First-principles data

the gas-phase dissociative electron attachment e⁻ + AlMe2(hmds) → AlMe2 + hmds⁻, hmds: bis(trimethylsilyl)amido by PBE0-D3(BJ)//ωB97X-D3(BJ) (remark: not checked against measurements) -> thermodynamic threshold (T = 0 K) 2.25 eV
Ir(CH<sub>2</sub>CHCH<sub>2</sub>)<sub>2</sub>* → Ir(CH<sub>2</sub>CHCH<sub>2</sub>)* + CH<sub>2</sub>CHCH<sub>2</sub>* on Ir(100) by optB88-vdW//rev-vdW-DF2 (remark: the same calculation in rev-vdW-DF2 missed its lab check; close to its periodic image, so may depend on the cell's size; an earlier saddle may be higher) -> activation energy from the adsorbed reactant 0.29 eV
MgO [Fm-3m], N on O's site, charge +4, Cs symmetry by HSE06 at r2SCAN's lattice -> mean separation of the defect's nitrogen atom from 2 neighbouring oxygen atoms 1.361 Å
Se-for-S substitution in suspended single-layer GeS with puckered (phosphorene-like) structure by HSE06 (remark: such sites, shapes and spins missed their lab check) -> overall spin moment when the charge is +2 0.0 μ_B, d<sub>min</sub>(Se–Ge) in charge state +2 2.41 Å, net Bader charge of Se in the +2 charge state -0.61 e, overall spin moment when the charge is +1 1 μ_B, d<sub>min</sub>(Se–Ge) in charge state +1 2.52 Å, net Bader charge of Se in the +1 charge state -0.71 e
a-HfO<sub>2</sub> on a-In<sub>3</sub>GaZn<sub>2</sub>O<sub>8</sub>, O atom (bonded to 4 Hf at 2.03 to 2.32 Å; 2.5 Å from the defect's centre; 3.3 Å into the amorphous HfO2 from the interface) at an O vacancy (charge 0; 4.4 Å into the amorphous HfO2 from the interface) in a stack by r2SCAN ΔSCF on HSE06 geometries (remark: atoms' shifts narrowly missed their lab check; one small model of the interface) -> O 1s BE shift (reference: mean peak position inside the amorphous HfO<sub>2</sub>, defect absent) 0.05 eV
ordered Hf<sub>0.5</sub>Zr<sub>0.5</sub>O<sub>2</sub> [Pc], vacancy–Sr complex (Vac<sub>O</sub>–Sr<sub>Hf</sub>), ordered alloy, ground-state structure in each charge state by HSE06 (remark: not checked against measurements) -> ΔE^f (q = -2, E<sub>F</sub> = E<sub>v</sub>, hydrostatic, ΔV/V<sub>0</sub> = -1.5%) 227 meV, ΔE^f (q = -2, E<sub>F</sub> = E<sub>v</sub>, hydrostatic, ΔV/V<sub>0</sub> = +1.5%) -221 meV, E<sub>form</sub>(ε<sub>biax</sub> = -2%) − E<sub>form</sub>(ε<sub>biax</sub> = 0), (001) plane, q = -2, E<sub>F</sub> = E<sub>V</sub> 314 meV, E<sub>form</sub>(ε<sub>biax</sub> = +2%) − E<sub>form</sub>(ε<sub>biax</sub> = 0), (001) plane, q = -2, E<sub>F</sub> = E<sub>V</sub> -343 meV, change in defect formation energy at -1% strain under uniaxial stress along [100], charge state -2, Fermi level at the VBM 11 meV, change in defect formation energy at +1% strain under uniaxial stress along [100], charge state -2, Fermi level at the VBM -16 meV
Cu(dmap)2 + OH → Cu(CH<sub>3</sub>N(CH<sub>3</sub>)CH<sub>2</sub>C(CH<sub>3</sub>)O)(dmap) + H<sub>2</sub>O in the gas phase, dmap: 1-dimethylamino-2-propoxide by ωB97M-V//ωB97X-D3(BJ) (remark: spin-contaminated) -> Eckart tunneling correction factor for the highest transition state at 100 °C 1, Eckart tunneling correction factor for the highest transition state at 200 °C 1, Eckart tunneling correction factor for the highest transition state at 300 °C 1, Eckart tunneling correction factor for the highest transition state at 400 °C 1
zinc-blende GaP [F-43m], Mg on Ga's site next to interstitial H, charge -1, spin 1/2, about Cs symmetry, nucleus: Ga with 4 P at 2.35 to 2.36 Å, 3.87 Å from the atom with the most spin by r2SCAN on HSE06 geometries (remark: this charge is never the stable one) -> Voronoi spin population of the atom 0.025 electrons
tetragonal niobium trialuminide [I4/mmm], Y incorporated on the Al sublattice, most stable of the symmetry-inequivalent sites by r2SCAN (remark: not checked against measurements) -> dissolution energy of Y with elemental bulk Y and Al as reference states 1.92 eV
Sc in place of Al at the Al<sub>3</sub>Sc(111)/AlN(000-1) (wurtzite, N-terminated) coincidence interface, antisite at the most open Al position, 1.16 nm² per antisite, 4:13 matched surface cells, 13.9° in-plane twist, 3.2% and 3.2% strain on AlN by r2SCAN (remark: not checked against measurements; an idealized interface, with no sites tried inside the AlN) -> segregation energy relative to a substitutional site in bulk Al<sub>3</sub>Sc (negative = favorable segregation) -1.58 eV
aqueous-phase reaction of H2O with Ge(GeH<sub>3</sub>)(OH)F-GeH<sub>3</sub> (Ge cluster model) that breaks the Ge-Ge bond, microsolvated by 3 additional waters, in pure water, associative channel by ωB97M-V/SMD//B3LYP-D4 (remark: this method missed its lab check; ωB97M-V's barriers for Ge and SiGe are far above those from measured etch rates) -> largest free energy barrier at 25 °C measured from the reactants or any preceding minimum 138.0 kJ mol⁻¹, log10 of the per-bond transition state theory rate in s⁻¹ at 25 °C in pure H2O -11.4
decomposition of surface-bound N<sub>2</sub>H<sub>4</sub> to surface-bound NH<sub>2</sub>NH and H on Mo(321) with 3.6 coadsorbed N(CH<sub>3</sub>)<sub>2</sub> per nm², cell cross-section 1.11 nm^2 by r2SCAN+rVV10//rev-vdW-DF2 (remark: the same calculation in rev-vdW-DF2 missed its lab check on clean surfaces' barriers) -> activation energy from the adsorbed reactant 0.46 eV, reverse activation barrier from the separately adsorbed products 2.09 eV, TS energy shift, covered minus clean surface, gas-referenced 0.55 eV